Within PBE, trigonal ordered Ga0.5Al0.5N [P3m1] (uniaxial [0001] strain of -0.75%) is found to have a lattice parameter a of 3.178 angstrom, a c of 5.108 angstrom, a crystallographic density Dx of 4.636 g/cc, an average nearest-neighbor distance ⟨dNN⟩ of 1.919 angstrom, a shortest N–neighbor distance in the first coordination shell of 1.903 angstrom and a longest N–neighbour distance in the first coordination sphere of 1.978 angstrom.
trigonal MgPb2SeTe2 [P-3m1] (in the unit cell of Pb2CdSeTe2) was studied in PET-OMat-S (machine-learned potential), where its B0 equals 40 GPa.
tetragonal Ti2GaCuO6 [P4/mmm] was studied in r2SCAN (remark: doubtful: it includes the strain energy of another functional's geometry), where its formation energy equals -1.88 eV/atom.
Within PBE, B2 AgLa is found to have an average DOS within approximately ±0.2 eV of the Fermi level of 1.084 states/eV per atom and an average Fermi velocity of 4.433 10⁵ m/s.